Calculated properties

compound, space group, system, method, remark, result
gas-phase dissociative electron attachment e⁻ + Mo(PhEt)2 → Mo(PhEt)⁻ + PhEt, -, PhEt: ethylbenzene, ωB97M-V//ωB97X-D3(BJ), not checked against measurements, thermochemical threshold energy at 0 K 3.14 eV
Al(CH3CH(CH2)CH3)2 adsorbed on Al/Ir-terminated IrAl(110), -, -, rev-vdW-DF2, -, net Bader charge on the adsorbate 0.66 e; work function change on adsorption (one adsorbate per 1.02 nm²) -0.75 eV; highest harmonic wavenumber of the adsorbate 2985 cm-1
isolated neutral Nb–Ta atom pair, -, "lowest electronic state found, relative to the separate atoms", scalar-relativistic Hartree-Fock, "not checked against measurements; lacks spin-orbit coupling, which matters here", interaction energy (1.1 Å apart) 134.1 eV; interaction energy (1.2 Å apart) 82.98 eV; interaction energy (1.3 Å apart) 51.40 eV; interaction energy (1.4 Å apart) 31.77 eV; interaction energy (1.5 Å apart) 19.44 eV; interaction energy (1.6 Å apart) 11.76 eV
Pd vacancy (V_Pd) in amorphous Pd78Cu6Si16, -, mean over sites, r2SCAN, not checked against measurements; a learned potential made the glass; sites were chosen for an easy hop of the host's atom, barrier for a neighbouring Pd atom to hop in 0.33 eV
(111)-stacked superlattice of perovskite-structured SrTiO3 and CaTiO3, -, "1 and 3 cation planes in turn, stress-free, space group P21", r2SCAN+rVV10, not checked against measurements, largest displacement of O from its ideal site 0.44 Å
H_i in a-InGaZnO4 (quench rate 3 K/ps), -, mean over samples, HISS + transition-state theory with r2SCAN prefactors, "a learned potential made the glass; the activation energy is too high, to judge by measurements", "log10 of the defect's diffusivity in cm²/s (charge +1, at 100 °C) -19.0; log10 of the defect's diffusivity in cm²/s (charge +1, at 200 °C) -15.3; log10 of the defect's diffusivity in cm²/s (charge +1, at 300 °C) -12.9; log10 of the defect's diffusivity in cm²/s (charge +1, at 400 °C) -11.1"
bare Ru(0001) slab, -, "Cl atom (bonded to H, and to Ru of the surface) of intact adsorbed HCl, coverage 0.99 per nm²", r2SCAN ΔSCF on r2SCAN+rVV10 geometries, "not checked against measurements; at best metastable, as a reacted form is lower", "core-level Cl 2p3/2 binding-energy shift (relative to Cl bonded to H in gaseous HCl, after adding the adsorbate-free surface's work function) -1.86 eV; initial-state part of the Cl 2p3/2 shift (relative to Cl bonded to H in gaseous HCl, after adding the adsorbate-free surface's work function) 1.87 eV; final-state (screening) part of the Cl 2p3/2 shift (relative to Cl bonded to H in gaseous HCl, after adding the adsorbate-free surface's work function) -3.73 eV"
"β-Si3N4(0001) (NH2: 6.0 nm⁻², NH: 6.0 nm⁻²)", -, "etch step (*N)2(*NH)Zr(NH2) + HF(g) → (*N)2(*NH)ZrF + NH3(g) (HF replacing NH2; Zr in place of the reacting Si atom; the site also has a dative bond to *NH), 1.50 nm² cell", HSE06-D3(BJ)//r2SCAN+rVV10 with a ωB97M-V cluster correction, r2SCAN+rVV10 missed its lab check on barriers; a barrierless path may exist; a higher saddle may lie on the way; the saddle covers only a later part of the step; the saddle covers only part of the step; the saddle may be that of another motion, reverse barrier (from the adsorbed products) 0.23 eV
rock salt AlN with Ca on 8.33% of the cation sites and Zr on 8.33% of the cation sites, -, "stress-free, one quasi-random Al40Ca4Zr4N48 cell", PBEsol, not checked against measurements, lattice constant a 4.184 Å
thiospinel CuIr2S4, -, r2SCAN structure, r2SCAN + SOC + Boltzmann transport with a constant mean free path, the same calculation in r2SCAN missed its lab check; the mean Hall coefficient's sign depends on the scattering that is assumed, ordinary weak-field Hall coefficient at 295 K (negative if electron-like) 2.20 ×10⁻¹⁰ m³/C
H-covered Si(110) with one adatom bound to each topmost Si, -, "etch step (*Si)(*SiH)2SiH + HBr(g) → (*Si)(*SiH)2SiBr + H2(g) (HBr replacing H), 1.25 nm² cell", RPBE//r2SCAN+rVV10, not checked against measurements, "adsorption energy before reaction (negative if bound) 0.04 eV; reaction energy (from the separated reactants to the separated products) -0.57 eV; reaction energy (from the separated reactants to the adsorbed products, before desorption) 0.41 eV"
CH3N(CH2)CH2 adsorbed on Ni(111), -, -, rev-vdW-DF2, this method missed its lab check, "formation energy (against CH4(g), NH3(g) and H2(g)) 2.52 eV"
substitutional I atom in the top layer of Pd(100), -, I relaxes off the site, rev-vdW-DF2, this method missed its lab check on pure metals, "substitution energy (I taken from gaseous HI minus ½ H2, Pd returned to solid Pd) -1.91 eV; segregation energy (from the like site 3.9 Å deep, negative if this site is favored) -2.01 eV"
Rh, "Fm-3m, No. 225", "in shear on (111) along [-1-12], other stresses relaxed", r2SCAN, -, true shear stress (at 1.4% shear strain) 2.05 GPa; true shear stress (at 3.5% shear strain) 5.17 GPa; true shear stress (at 7% shear strain) 10.3 GPa; true shear stress (at 10.5% shear strain) 14.9 GPa; true shear stress (at 14% shear strain) 18.5 GPa; true shear stress (at 17.5% shear strain) 20.3 GPa
Ru4 cluster adsorbed on the bare (100) surface of distorted cubic TaN, -, "lowest form found, unreacted with the surface", PBEsol, "the same calculation in r2SCAN+rVV10 missed its lab check; a soft, vacancy-free slab, unlike the real crystal", energy per atom relative to the bulk metal 1.78 eV; binding energy per atom against free atoms (positive if bound) 5.99 eV; energy to split into adsorbed clusters of 2 and 2 atoms 0.99 eV
loss of O⁻ from SiO(OH) on gas-phase electron attachment to leave neutral Si(OH), -, -, r2SCAN-D4//ωB97X-D3(BJ), not checked against measurements, thermochemical threshold energy at 0 K 4.42 eV